r2SCAN gives an O atom (bonded to 3 In and 1 Zn; 2.97 Å from the defect) at an O vacancy (charge +2; the missing O was bonded to 3 In; nearest metals In at 2.2 Å, In at 2.4 Å, In at 2.6 Å, In at 3.2 Å and Zn at 3.3 Å) in a-InZnO (In:Zn = 2:1) (remark: such values missed their lab check; a learned potential made the glass) a quadrupole coupling C_Q of ¹⁷O of -2.31 MHz and a field-gradient asymmetry η of 0.69. RPBE predicts that a Cl-on-Al substitution in Ru$_{2}$Al$_{3}$ in I4/mmm (the 4e Al site) (remark: not checked against measurements) has a formation energy relative to that of Cl's most stable site (extreme Ru-rich limit, where a native defect costs no energy) of 0.00 eV, a formation energy relative to that of Cl's most stable site (extreme Al-rich limit, where a native defect costs no energy) of 0.52 eV and a formation energy relative to that of Cl's most stable site (chemical potentials midway between their two extremes) of 0.00 eV. transition-state theory on HSE06-D3(BJ)//r2SCAN+rVV10 with a ωB97M-V cluster correction predicts that the reaction SbH3(g) → SbH2* + H* (dissociative adsorption) at the two atoms of one dimer (bare Ge and bare Ge) on 2×1-reconstructed Ge(001), otherwise H-terminated (2.56 nm² cell) (remark: r2SCAN+rVV10 missed its lab check on barriers) has a log10 of the rate of crossing the barrier in s⁻¹ (from the gas at 1 Torr, per free site, 300 °C) of 2.4, a log10 of the rate of crossing the barrier in s⁻¹ (from the gas at 1 Torr, per free site, 400 °C) of 2.4, a log10 of the rate of crossing the barrier in s⁻¹ (from the gas at 1 Torr, per free site, 500 °C) of 2.3, a log10 of the rate constant of crossing the barrier in s⁻¹ (from the adsorbed state, 300 °C) of 5.7, a log10 of the rate constant of crossing the barrier in s⁻¹ (from the adsorbed state, 400 °C) of 6.6 and a log10 of the rate constant of crossing the barrier in s⁻¹ (from the adsorbed state, 500 °C) of 7.3. HISS predicts that Ge_3≡Ge• + H near the SiO$_{2}$/Ge(001) interface (0.7 Å into the Ge from interface 1) (remark: one site in one model; a lower structure may be missing; not checked against measurements) has a passivation reaction energy (negative if exothermic) exchanging atoms with H2 molecules (Fermi level at mid-gap of Ge) of -0.69 eV. r2SCAN on HSE06 geometries predicts that Ge on Si's site in Si2N2O in Cmc21 (charge -1, spin 1/2, about C1 symmetry, nucleus: Ge with 1 O at 1.89 Å and 3 N at 1.89 to 1.95 Å, part of the defect and with the most spin) (remark: this charge is never the stable one; the isotropic part lacks core polarization) has an isotropic ⁷³Ge hyperfine coupling a of -754 MHz and an axial ⁷³Ge hyperfine coupling b (A∥ = a + 2b) of -10.8 MHz. LAK on r2SCAN geometries gives an O atom (bonded to 2 In, 1 Ga and 1 Zn; to 2 In and 1 Ga without the defect; 4.00 Å from the defect) at interstitial H (charge +1; as a hydroxyl; nearest metals Zn at 2.6 Å, Zn at 2.6 Å, Zn at 2.7 Å, In at 2.9 Å and Ga at 3.1 Å) in a-InGaZnO$_{4}$ (cooling rate 270 K/ps) (remark: such values missed their lab check; a learned potential made the glass) a quadrupole coupling C_Q of ¹⁷O of 2.81 MHz. transition-state theory on optB88-vdW//r2SCAN+rVV10 (no better than guessing on published processes) predicts that the initial uptake of tetrakis(dimethylamido)hafnium after the inhibitor trimethoxy(propyl)silane (100 Pa; a full layer wherever it stays) on bare W(110) versus amorphous Ta2O5 with 4.7 OH per nm² (precursor at 10 Pa) (remark: r2SCAN+rVV10 missed its lab check on sticking probabilities; first steps on ideal surfaces, not a film's selectivity; one patch of a glass that a learned potential made; the slab has a lower form; this approach missed its lab check on selectivity; uptake on Ta2O5 may be too high) has a log10 of the uptake rate on W(110) over that on Ta2O5 (150 °C) of -14.8. LAK + Boltzmann transport with a constant mean free path gives CaZn$_{2}$ in P6$_{3}$/mmc (r2SCAN structure) (remark: the same calculation in r2SCAN missed its lab check) an ordinary weak-field Hall coefficient at 295 K (negative if electron-like) (field along a) of 2.53 ×10⁻¹⁰ m³/C, an ordinary weak-field Hall coefficient at 295 K (negative if electron-like) (field along c) of 1.07 ×10⁻¹⁰ m³/C and an ordinary weak-field Hall coefficient at 295 K (negative if electron-like) (averaged over directions) of 2.04 ×10⁻¹⁰ m³/C. HSE06+D3(BJ) predicts that an S vacancy near the interface of amorphous Al$_{2}$O$_{3}$ on monolayer MoS$_{2}$ (1.5 Å into the monolayer MoS2 from interface 2, at a site bonded to 3 Mo, Fermi level at the VBM of monolayer MoS2, against orthorhombic S8) (remark: one site in one model; a nearby site is lower; a lower state of another sort isn't counted; a broken-symmetry spin state; not checked against measurements) has a formation energy (charge -1) of 4.92 eV. TASK gives Al substituting for Ga together with added F near the amorphous SiO$_{2}$/amorphous InGaZnO$_{4}$ interface (structural model 2) (6.4 Å into the amorphous InGaZnO4 from interface 1) (remark: one site in one model; a metastable level in HSE06; the glass itself may hold the carrier; the passivant doesn't stay bonded at the defect; includes a wider rearrangement of the stack; its depth differs with its charge; the same calculation in HSE06 missed its lab check) a transition level above valence band of amorphous InGaZnO4 (+1/0) of 0.49 eV. r2SCAN+rVV10 gives an unsupported ultrathin film of alpha-phase Ga$_{2}$O$_{3}$ (corundum, R$\bar{3}$c) consisting of 5 cation layers parallel to (11$\bar{2}$0) (indexed on a 5.0 × 5.0 × 13.4 Å cell, bare) (remark: this method missed its lab check) a change from the bulk in the spacing between cation layers 1 and 2 (counted from the surface, mean of both faces) of 3.4 % and a change from the bulk in the spacing between cation layers 2 and 3 (counted from the surface, mean of both faces) of 0.4 %. LAK on r2SCAN geometries gives an O atom (bonded to 1 In, 2 Ga and 1 Zn; 3.13 Å from the defect) at an O vacancy (charge +2; the missing O was bonded to 2 In and 2 Ga; nearest metals In at 2.2 Å, Ga at 2.2 Å, Ga at 2.3 Å, In at 2.4 Å and In at 3.0 Å) in amorphous indium gallium zinc oxide with an atomic ratio of In:Ga:Zn = 3:2:1 (remark: such values missed their lab check; a learned potential made the glass; includes a lasting rearrangement of the glass) a quadrupole coupling C_Q of ¹⁷O of 3.01 MHz. r2SCAN gives an O atom (neighbours Ga at 1.94 Å (which has 3 O), Zn at 2.00 Å (4 O), Zn at 2.01 Å (4 O), In at 2.25 Å (6 O); 2.6 Å from the defect) at an O vacancy (charge +1; the missing O was bonded to 1 Ga and 3 Zn; nearest metals Ga at 1.7 Å, Zn at 2.1 Å, Zn at 2.4 Å, Zn at 2.7 Å and Zn at 3.3 Å) in amorphous In-Ga-Zn oxide (In:Ga:Zn = 1:3:6) (remark: not checked against measurements; a learned potential made the glass; this form is never the stable one in HSE06) an isotropic ¹⁷O hyperfine coupling of -118 MHz, a principal ¹⁷O hyperfine value (smallest in size) of -105 MHz, a principal ¹⁷O hyperfine value (middle in size) of -105 MHz and a principal ¹⁷O hyperfine value (largest in size) of -145 MHz. HSE06-D3(BJ)//r2SCAN+rVV10 gives the etch step (*Ge)(*GeH)(*Si)SiF + HF(g) + H2O(g) → (*Ge)(*Si)SiF2 + *GeH2 + H2O(g) (HF breaking the Si-Ge dimer bond, with H2O as the proton's relay) on Si$_{0.5}$Ge$_{0.5}$(100)-(2×1) with one H per dimer atom (at a site where one Si atom starts bonded to F at 1.61, Si at 2.36, Ge at 2.39, Ge at 2.45 Å, 1.22 nm² cell) (remark: r2SCAN+rVV10 missed its lab check on barriers; a higher saddle may lie on the way; a lower path may exist; one random arrangement of the alloy; the saddle covers only a later part of the step; the saddle covers only part of the step) a reverse barrier (from the adsorbed products) of 1.67 eV. r2SCAN predicts that an O atom (bonded to 4 In; 3.58 Å from the defect) at interstitial H (charge -1; as a hydroxyl; nearest metals In at 2.7 Å, In at 2.9 Å, In at 2.9 Å, In at 3.0 Å and In at 3.2 Å) in amorphous In$_{2}$O$_{3}$ (a-In$_{2}$O$_{3}$) (remark: such values missed their lab check; a learned potential made the glass; the structure isn't a minimum in HSE06; it may ionize in a larger cell; metals trap two of the electrons, and in HSE06 such forms are almost never as stable as charge +1; includes a lasting rearrangement of the glass) has a quadrupole coupling C_Q of ¹⁷O of 2.90 MHz and a field-gradient asymmetry η of 0.75. rev-vdW-DF2//r2SCAN+rVV10 predicts that the etch step CF4(g) → CF3 (on 1 O) + F (on 1 Hf) (CF4 breaking its C-F bond) on bare ($\bar{1}$11) surface of monoclinic HfO$_{2}$ (1.31 nm² cell) (remark: not checked against measurements) has an activation barrier (from the adsorbed state) of 1.84 eV, a transition-state energy (relative to the separated reactants) of 1.58 eV, a reverse barrier of 3.48 eV and an overall barrier (largest rise from any state to a later one) of 1.84 eV.